Crystal, Symmetry, Case, Method, Remark, Result
complexation of aqueous Zr(OH)4(H2O)2 by C2H5NO2 to form Zr(C2H4NO2)(OH)3(H2O) plus 2 H2O, -, "ligand, in any protonation state: acetohydroxamate", r2SCAN-D4/SMD//B3LYP-D4 with no outer waters, "not checked against measurements, and ωB97M-V/SMD's mean absolute error on binding constants is 8.1 log units", log Keq at 25 °C 9.6
Ga2O3 in the amorphous phase, -, "Ga atom (bonded to 5 O; to 4 O without the defect; 3.83 Å from the defect) at an O vacancy holding one H (charge -1; as H on metal; the missing O was bonded to 4 Ga; nearest metals Ga at 1.9 Å, Ga at 2.1 Å, Ga at 2.2 Å, Ga at 2.3 Å and Ga at 3.2 Å)", HSE06 on r2SCAN geometries, "such values missed their lab check; a learned potential made the glass; metals trap two of the electrons, and in HSE06 such forms are almost never as stable as charge +1", ⁷¹Ga C_Q -10.8 MHz
the reaction Al(C2H5)3Br* + TiBr3* → Al(C2H5)2Br* + Ti(C2H5)Br3* on Al-terminated γ-TiAl(110), -, -, RPBE//rev-vdW-DF2, may include the slab's own magnetism, reaction barrier referenced to the separately adsorbed reactants 0.67 eV
rs-GaN doped with 8.33 cation% Zn and 8.33 anion% O, -, "zero pressure, one Ga44Zn4N44O4 SQS", LDA, the same calculation in r2SCAN+rVV10 missed its lab check, "energy difference from the wurtzite phase, E − E_wurtzite 798.5 meV per formula unit"
a shorted capacitor of polar (Pca21) ZrO2 (001) between Cu(111) electrodes, -, "8 cation planes thick, fcc Cu strained to fit the film, abrupt single-domain model, polarization counted from cubic fluorite", r2SCAN+rVV10, not checked against measurements, out-of-plane polarisation at the film centre normalised to the bulk value 114 %
monoclinic zirconium oxide, "P21/c, #14", "O–O complex (O_i–O_i), +1 charge state, S = 1/2, symmetry close to C1", PBEsol on HSE06 geometries, -, spin population summed over all O atoms 1.01 electrons; spin population summed over all Zr atoms -0.01 electrons
pristine (010) facet of Pnma NiSi (smallest lattice constant b), -, "surface Ni atom (bonded to 5 Si, and to Cr of the adsorbate; 0.1 Å above the adsorbate-free surface's top heavy atom) beside reacted Cr(CO)6 (split into C5CrO5 (on Ni and Si) and CO (on Ni)), adsorption density 0.89 nm⁻²", r2SCAN+rVV10, "the thin slab distorts; the surface is metastable, as it has a lower form; other products may be lower", shortest Ni–Si bond length 2.33 Å; largest bonded Ni–Si distance 2.57 Å; length of the Ni-Cr bond to the adsorbed species 2.79 Å
dissociation of adsorbed Mo(cyclo[CCHCHCHCH])(CO)2(NO) into Mo(CO)2(NO)* and cyclo[CCHCHCHCH]* on Mo(110), -, -, harmonic transition-state theory on rev-vdW-DF2, "this method missed its lab check on barriers; a ligand is bound by another atom than usual; the barrier may be far too high, as the path may not begin at the reactant's lowest pose; DFT didn't follow the whole path", log10 of the forward rate constant in s⁻¹ at 200 °C -15.5; log10 of the forward rate constant in s⁻¹ at 300 °C -10.1; log10 of the forward rate constant in s⁻¹ at 400 °C -6.4